At the LAK level, gillespite I (BaFeSi4O10) shows a bulk modulus of 92 GPa. Experiment gives BaFeSi4O10 (P4/ncc) a bulk modulus of 62 GPa (gillespite I (tetragonal), single crystal, isothermal, static compression).
At the RPBE level, α-InCl (P213) (remark: it relaxed far from the starting structure) shows a lattice constant a of 14.334 Å. Experiment gives it a = 12.368 Å (cubic).
According to HSEsol, half-Heusler titanium cobalt antimonide has a calculated band gap of 1.48 eV.
According to r2SCAN+rVV10, Ba4Cu3Ge20 (Pm-3n) has a cohesive energy of 4.14 eV per atom.